- reaction Mo((CH3)3CN)2(N(CH3)2)2* → Mo(CH3C(CH2)(CH3)N)((CH3)3CN)(N(CH3)2)2* + H* on Si-terminated tetragonal MoSi2(112) precovered with 4.8 H per nm², surface cell area 1.65 nm²: harmonic transition-state theory on r2SCAN+rVV10//rev-vdW-DF2 (remark: the same calculation in rev-vdW-DF2 missed its lab check on clean surfaces' barriers; may be too fast, as any rise to the separated fragments isn't counted) log10 of the forward rate constant in s⁻¹ (200 °C) -5.6, log10 of the forward rate constant in s⁻¹ (300 °C) -2.3, log10 of the forward rate constant in s⁻¹ (400 °C) 0.0, log10 of the reaction probability per collision from the gas (300 °C, if the layer doesn't block it) 0.0
- NH3* → NH2* + H* on Rh(111) at a MeCp precoverage of 1.9 nm⁻², surface cell area 1.57 nm²: optB88-vdW//rev-vdW-DF2 (remark: the same calculation in rev-vdW-DF2 missed its lab check on clean surfaces' barriers; the clean surface's cell may differ in width) energy of the transition state less that on the clean surface, both relative to the gas 0.14 eV
- Si(100)-(2×1) surface made up of H–Si–Si–OH dimers with all OH groups on one side of the row, band of the rock of CH3 bonded to C (mixed with the rock of CH3 bonded to N; the highest in wavenumber of 3 such; 2 modes per cell) at the reacting site after the step O-H* + Hf(NEtMe)4 → O-Hf(NEtMe)3* + HNEtMe, cell area 1.2 nm²: DFT-PBEsol (remark: the product may have lower forms) harmonic wavenumber (intensity-weighted mean) 1059 cm-1
- an interstitial O2 molecule in amorphous Ga-Zn oxide (Ga:Zn = 1:1), at a site beside a void where it rests at charge 0 as a triplet O2 molecule, with O bonded to Zn at 2.33 Å, and O bonded to no metal, Fermi level at the conduction band minimum, against O2 gas: DD-PBE0 (remark: a learned potential made the glass; not checked against measurements, and a related check on crystals missed; without dispersion; one site in one model; includes a lasting rearrangement of the glass) formation energy (charge -2) -2.57 eV
- the transition state of the gas-phase protolysis PtH(CH3)(cod) + H2 → PtH2(cod) + CH4, singlet path, step 2 of 2; cod: 1,5-cyclooctadiene: ωB97X-D3(BJ) Pt-C distance (bond that the reaction breaks) 2.27 Å, Pt-C Mayer bond order (bond that the reaction breaks) 0.51, H-H distance (bond that the reaction breaks) 2.25 Å, H-H Mayer bond order (bond that the reaction breaks) 0.00, Pt-H distance (bond that the reaction forms) 1.63 Å, Pt-H Mayer bond order (bond that the reaction forms) 0.79
- gas-phase ion-pair formation e⁻ + SnCl3(NHMe) → SnCl2(NHMe)⁺ + Cl⁻ + e⁻: CCSD(T)//ωB97X-D3(BJ) (remark: not checked against measurements) thermochemical threshold energy at 0 K 7.88 eV
- B_i near the SiO2/Si3N4 interface, 1.1 Å into the amorphous Si3N4 from interface 2, bonded to 1 N + 2 O at charge +3, bonded to 1 N + 1 O + 1 Si at charge -1: DFT-HSE06 (remark: one site in one model; a metastable level; includes a wider rearrangement of the stack; its rebonding leaves an atom further out short of a bond; the defect moves or rebonds away from this site; this method missed its lab check; includes rebonding) vertical level above valence band of amorphous Si3N4 (charge +2 to +3) -0.56 eV, relaxation energy after the vertical transition (charge +2 to +3) 2.38 eV, mass-weighted displacement ΔQ between the charge states (+3/+2) 19.3 amu^½ Å
- zinc blende ZnO with Se on 2.08% of the anion sites, Zn48O47Se supercell, zero stress: DFT-PBEsol (remark: not checked against measurements) energy relative to the wurtzite phase 12.4 meV per formula unit
- gas-phase oxidative addition Ir(C2H4)(acac) + SiH2Cl2 → Ir(SiH2Cl)(C2H4)(acac)Cl, acac: acetylacetonate: ωB97X-D3(BJ) Si-Cl distance (broken bond, in the product) 2.83 Å, Si-Cl Mayer bond order (broken bond, in the product) 0.21, Ir-Si distance (new bond in the product) 2.28 Å, Ir-Si Mayer bond order (new bond in the product) 0.98, Ir-Cl distance (new bond in the product) 2.32 Å, Ir-Cl Mayer bond order (new bond in the product) 0.77
- amorphous indium gallium zinc oxide with an atomic ratio of In:Ga:Zn = 1:3:6, 12 non-hydroxyl O atoms (those within 4 Å of the defect) at interstitial H (charge +1; as a hydroxyl; nearest metals Zn at 2.3 Å, Zn at 2.4 Å, Zn at 2.5 Å, Zn at 2.6 Å and In at 2.8 Å): DFT-r2SCAN (remark: not checked against measurements; a learned potential made the glass; includes a lasting rearrangement of the glass; without the cell's charged background, about 0.2 eV higher per unit of positive charge) mean initial-state O 1s binding-energy shift (relative to the same atoms without the defect) -0.04 eV
- AlN, native nitrogen interstitial next to a germanium-on-aluminum substitution (N_i–Ge_Al), charge +1, spin 1/2, about Cs symmetry, nucleus: Al with 5 N at 1.91 to 2.22 Å, 3.22 Å from the atom with the most spin: DFT-HSE06 (remark: the isotropic part lacks core polarization) isotropic ²⁷Al hyperfine coupling a -5.70 MHz, axial ²⁷Al hyperfine coupling b (A∥ = a + 2b) 0.34 MHz
- bare, unpassivated (001) surface of the monoclinic polymorph of HfO2, F atom (bonded to 2 Hf of the surface; F-surface Hf 2.11 to 2.12 Å) of reacted hexafluorobutadiene (split into C4F4 (on Hf and O) and 2 × F (on Hf)), adsorption density 0.95 nm⁻²: r2SCAN on r2SCAN+rVV10 geometries (remark: the surface is metastable, as it has a lower form; other products may be lower) Bader charge of F (ground state) -0.76 e, Bader charge of F (with the core hole, counting its charge) -0.02 e, adsorbate's gain of Bader electrons with the core hole (which overstates the charge transfer) 0.18